| crystal | case | functional | remark | result |
|---|---|---|---|---|
| amorphous HfO2 with 6.7 OH per nm² | reaction O-H* + Hf(OiPr)4 → O-Hf(OiPr)3* + iPrOH (Hf(OiPr)4 = tetraisopropoxohafnium) at a full inhibitor layer of bis(dimethylamino)dimethylsilane (bound by SiMe2(NMe2)2 + H* → SiC4H12N* + C2H7N; 1.7 per nm²), less one molecule per cell,, 1.19 nm² cell, gas at 10 Pa | transition-state theory on r2SCAN+rVV10 | not checked against measurements; crowded by its periodic images; one patch of a glass that a learned potential made; with estimated vibrations | log10 of the net rate per site in s⁻¹, ignoring competing reactions (150 °C) 4.1; log10 of the net rate per site in s⁻¹, ignoring competing reactions (250 °C) 4.1; log10 of the net rate per site in s⁻¹, ignoring competing reactions (350 °C) 4.0 |
| bare TiN(100) slab | reaction [CH3O]* + Mo(CO)6 → [CH3O]Mo(CO)5* + CO at a full inhibitor layer of trimethoxy(propyl)silane (bound by Si(nPr)(OMe)3 → SiC5H13O2* + CH3O*; 1.7 per nm²), less one molecule per cell,, 1.78 nm² cell | r2SCAN+rVV10 | not checked against measurements; other bonds change too | reaction energy (from the separated reactants to the adsorbed products) -1.74 eV; reaction energy (from the separated reactants to the separated products) -0.44 eV |
| W (110), bare | reaction [C6H6N]* + HfCl4 → Cl* + [C6H6N]HfCl3* at a full inhibitor layer of aniline (bound by aniline → C6H6N* + ½ H2; 2.7 per nm²), 1.48 nm² cell | rev-vdW-DF2//r2SCAN+rVV10 | not checked against measurements | reaction energy (from the separated reactants to the adsorbed products) -0.97 eV |
| Ru (0001), bare | reaction Ru(tmm)(CO)3 → Ru(tmm)(CO)2* + CO* (Ru(tmm)(CO)3 = tricarbonyl(trimethylenemethane)ruthenium) at a full inhibitor layer of benzenethiol (bound by PhSH → C6H5S* + ½ H2; 1.9 per nm²), 1.57 nm² cell, gas at 10 Pa | transition-state theory on rev-vdW-DF2//r2SCAN+rVV10 | not checked against measurements; from a constrained structure, not a true saddle; the inhibitors move aside, over an unknown barrier; the top may be a constrained point on the way into the layer; with estimated vibrations | Arrhenius activation energy of the reaction from the adsorbed state (250 °C) 0.74 eV; log10 of the rate constant of the reaction from the adsorbed state in s⁻¹ (250 °C) 5.7; log10 of the reverse rate constant in s⁻¹ (250 °C) 5.5; log10 of the forward rate per site in s⁻¹, ignoring the reverse reaction (250 °C) -3.8 |
| bare Cu(111) | H2O adsorbed on a full inhibitor layer of thiophene (bound by thiophene → C4H3S* + ½ H2; 4.7 per nm²), 1.48 nm² cell, gas at 10 Pa | transition-state theory on r2SCAN+rVV10 | this method missed its lab check on layers' densities and losses; includes a rearrangement of the surface; the reference surface relaxed to a lower form | log10 of the equilibrium fractional coverage by the intact molecule, ignoring reactions (250 °C) -8.6 |
| non-crystalline SiO2 with 4.1 surface OH groups per square nanometer | reaction O-H* + Mn(iPr-amd)2 → O-Mn(iPr-amd)* + HiPr-amd (Mn(iPr-amd)2 = bis(N,N'-diisopropylacetamidinato)manganese) at a full inhibitor layer of (dimethylamino)trimethylsilane (bound by SiMe3(NMe2) + H* → SiC3H9* + C2H7N; 2.8 per nm²), less one molecule per cell,, 1.45 nm² cell | optB88-vdW//r2SCAN+rVV10 | not checked against measurements; one patch of a glass that a learned potential made; the slab has a lower form | transition-state energy (relative to the separated reactants) -0.67 eV; reaction energy (from the separated reactants to the adsorbed products) -1.47 eV; reaction energy (from the separated reactants to the separated products) -0.48 eV |